DFT results

MnSbO₄ [P2/c, monoclinic] by DFT (r2SCAN) => E_form -1.76 eV/atom
ordered PtSe₁.₆Te₀.₄ [P1̄, triclinic], S dopant on a Se site (S_Se) (site 1 of 4), sublattice concentration 1/16 by rev-vdW-DF2 => D(E) averaged from about 0.4 eV below to about 0.4 eV above E_F 0.292 states/eV per atom
MoIr₂ [I4₁/amd, tetragonal] by SevenNet-l3i5 (machine-learned potential) => E_form -0.26 eV/atom
In₅Ga₃TeSe₇ [Pm, monoclinic] by optB88-vdW (remark: doubtful: it includes the strain energy of another functional's geometry) => E_form -0.48 eV/atom
Ca₂Zn₇Ga [P4̄m2, tetragonal], Au dopant on a Zn site (Au_Zn) (site 2 of 5), 7.14% Au-doped by MGGAC => D(E) averaged from about 0.4 eV below to about 0.4 eV above E_F 0.395 states/eV per atom
LaYPd₅Ga₂ [P4/mmm, tetragonal], neutral La-on-Y antisite (La_Y), 36-atom simulation cell by DFT (PBEsol) => D(E) averaged from about 0.4 eV below to about 0.4 eV above E_F 0.520 states/eV per atom
SrCa₅Se₆ [C2/m, monoclinic] by DFT (r2SCAN) => calculated bandgap energy 2.54 eV
AgCu₂, thin film exposing the (112̄0) face, film thickness ~8 Å, {211}-oriented with respect to the parent cubic axes, Rh in place of the outermost Ag by HISS (remark: doubtful) => D(E) averaged from about 0.2 eV below to about 0.2 eV above E_F 0.263 states/eV per atom